Simulation summary

We ran DFT-PBE on Pt2NCl in #77 (+1.5% (001) biaxial strain) and found that its density of states within about 0.4 eV of the Fermi energy is 0.620 states/eV per atom and its strain-induced change in total energy is 3.031 meV atom⁻¹.
When Mo3VS4Se4 in #156 (+0.5% (0001) biaxial strain) is calculated with PBE+D3(BJ), the density of states within about 0.4 eV of the Fermi energy is 0.144 states/eV per atom, the spin polarization near the Fermi level is -20.41 %, the largest single-site spin moment (m_max) is 0.778 μB, the strain-induced change in total energy is 0.643 meV atom⁻¹ and the average in-plane normal stress (+ tensile, − compressive) is 1.167 GPa.
When InBN2 in #187 is calculated with DFT (LDA), the density of states within about 0.4 eV of the Fermi energy is 0.302 states/eV per atom.
When W2TiVS8 in #35 is calculated with LAK, the density of states within about 0.4 eV of the Fermi energy is 0.485 states/eV per atom.
We ran DFT (LDA) on CrVAs2Cl2 in P-6m2 (remark: doubtful) and found that its density of states within about 0.4 eV of the Fermi energy is 0.586 states/eV per atom and its largest single-site spin moment (m_max) is 0.745 μB.
When TaNb2N3 in P-62m is calculated with DFT-PBE, the density of states within about 0.4 eV of the Fermi energy is 0.196 states/eV per atom.
We ran rev-vdW-DF2 on TaW2MoSe8 in #25 (+2% (010) biaxial strain) (remark: doubtful) and found that its density of states within about 0.4 eV of the Fermi energy is 0.251 states/eV per atom.
When Mn4Zn3Pd in Im-3m is calculated with DFT (LDA), the density of states within about 0.4 eV of the Fermi energy is 0.782 states/eV per atom and the largest single-site spin moment (m_max) is 2.944 μB.
We ran r2SCAN+rVV10 on CdSn3Cu2O6 in P4mm and found that its density of states within about 0.4 eV of the Fermi energy is 0.242 states/eV per atom and its spin polarization near the Fermi level is -7.23 %.
When VRuS4 in P21/c (at 5 GPa) is calculated with DFT (LDA), the density of states within about 0.4 eV of the Fermi energy is 0.445 states/eV per atom, the spin polarization near the Fermi level is 7.36 % and the largest single-site spin moment (m_max) is 2.033 μB.
We ran DFT-PBEsol on HfW3Mo2N6 in P-3m1 and found that its density of states within about 0.4 eV of the Fermi energy is 0.391 states/eV per atom.
When CaMg4Sc in #160 is calculated with DFT-r2SCAN, the density of states within about 0.4 eV of the Fermi energy is 0.794 states/eV per atom.
We ran DFT-PBEsol on Au2In6Sn in #164 (33% unlike-species pairs, P-3m1 ordering) (remark: doubtful) and found that its density of states within about 0.4 eV of the Fermi energy is 0.337 states/eV per atom.
We ran DFT-PBE on Ti3Ta3Al2C4 in P3m1 (+0.5% biaxial strain in the (10-10) plane) and found that its density of states within about 0.4 eV of the Fermi energy is 0.321 states/eV per atom, its strain-induced change in total energy is 0.629 meV atom⁻¹ and its average in-plane normal stress (+ tensile, − compressive) is 1.994 GPa.
We ran r2SCAN+rVV10 on ordered HfW0.5Mo1.5N3 in #156 and found that its density of states within about 0.4 eV of the Fermi energy is 0.387 states/eV per atom.
We ran PBE+D3(BJ) on TaWMo2Se8 in #187 ((0001) plane strained biaxially by -2.4%, remaining dimensions unchanged) and found that its density of states within about 0.4 eV of the Fermi energy is 0.225 states/eV per atom, its strain-induced change in total energy is 17.41 meV atom⁻¹ and its average in-plane normal stress (+ tensile, − compressive) is -5.896 GPa.
When alpha-AgF2 in #61 (under uniaxial strain of -3% in the [100] direction, other dimensions fixed) is calculated with rev-vdW-DF2, the density of states within about 0.4 eV of the Fermi energy is 0.596 states/eV per atom, the strain-induced change in total energy is 4.057 meV atom⁻¹ and the stress along the uniaxial loading direction (positive for tension) is -2.397 GPa.
When NbWS4 in #164 (-2.25% (0001) biaxial strain) is calculated with DFT (LDA), the density of states within about 0.4 eV of the Fermi energy is 0.350 states/eV per atom.
When NaYIr5Ag5 in #35 (external pressure of 3 GPa) is calculated with DFT-PBEsol, the density of states within about 0.4 eV of the Fermi energy is 0.625 states/eV per atom.
We ran LDA (VWN) on MoS2 in P21/m and found that its density of states within about 0.4 eV of the Fermi energy is 0.331 states/eV per atom.
We ran DFT (LDA) on InGaNAs in #8 and found that its density of states within about 0.4 eV of the Fermi energy is 0.140 states/eV per atom.
We ran DFT-PBEsol on LaAl3C3 in #194 (external pressure of 3 GPa) and found that its density of states within about 0.4 eV of the Fermi energy is 0.190 states/eV per atom.
We ran DFT-r2SCAN on Hf2VN3 in #164 ((11-20) plane strained biaxially by +2.4%, remaining dimensions unchanged) and found that its density of states within about 0.4 eV of the Fermi energy is 0.438 states/eV per atom, its strain-induced change in total energy is 19.82 meV atom⁻¹ and its average in-plane normal stress (+ tensile, − compressive) is 11.95 GPa.
We ran DFT-r2SCAN on spinel Co3S4 (-0.75% (110) biaxial strain) and found that its density of states within about 0.4 eV of the Fermi energy is 0.643 states/eV per atom.